DFT results

formula & space group & functional & hole mass (along a) [m_e] & hole mass (along b) [m_e] & hole mass (along c) [m_e] \\
\hline
Rb8As2Te & Immm & r2SCAN+rVV10 & 2.1 & 4.4 & 6.1 \\